{"formula": "InGaZnO4 quenched into the amorphous state at 3 K ps⁻¹", "case": "hydroxyl's O at interstitial H (charge +1)", "xc": "r2SCAN with a full core hole", "remark": "such values missed their lab check; a learned potential made the glass; some sites include a lasting rearrangement of the glass", "site-averaged oxygen K-edge X-ray absorption centroid shift (4 sites bonded to 1 indium and 1 gallium atoms, each referenced to the same atom without the defect) [eV]": 1.27, "averaged shift in the mean absorption energy of the O K edge relative to the same atom without the defect, 3 sites bonded to 1 In, 1 Ga and 1 Zn [eV]": 0.80, "site-averaged oxygen K-edge X-ray absorption centroid shift (3 sites bonded to 1 indium and 1 zinc atoms, each referenced to the same atom without the defect) [eV]": 0.76, "site-averaged oxygen K-edge X-ray absorption centroid shift (4 sites bonded to 1 indium and 2 zinc atoms, each referenced to the same atom without the defect) [eV]": 0.88}
{"formula": "amorphous In-Zn oxide (In:Zn = 1:3)", "case": "O atom (of those within 4 Å) whose 1s level changes most at an O vacancy (charge 0)", "xc": "r2SCAN with half a core hole", "remark": "such values missed their lab check; a learned potential made the glass; most sites may ionize in a larger cell; some sites aren't minima in HSE06; some sites include a lasting rearrangement of the glass", "⟨ΔE_centroid⟩ (O K-edge XAS, same atom with defect minus without, mean over 27 sites) [eV]": -0.13, "shift in the centre of gravity of the O K-edge absorption with respect to the same atom in the absence of the defect, minimum across 27 sites [eV]": -0.63, "O K-edge XAS center-of-mass shift relative to the same atom with no defect (top of the range over 27 sites) [eV]": 0.13, "1σ(ΔE_centroid) for O K-edge absorption over 27 sites [eV]": 0.17, "site-averaged oxygen K-edge X-ray absorption centroid shift (3 sites bonded to 2 indium and 2 zinc atoms, each referenced to the same atom without the defect) [eV]": -0.26, "site-averaged oxygen K-edge X-ray absorption centroid shift (4 sites bonded to 3 indium and 1 zinc atoms, each referenced to the same atom without the defect) [eV]": -0.12}